First-principles data

[r²SCAN+rVV10] Hf adatom on Cu(100): shortest interatomic distance to Cu at the equilibrium adsorption site (lowest in energy) = 2.50 Å, vertical adatom height in the most favourable adsorption site, referenced to the clean surface's outermost atom = 1.74 Å, Bader partial charge at the energetically preferred site = 1.08 e, absolute Hirshfeld spin moment of the adatom at its most stable site = 0.00 μ_B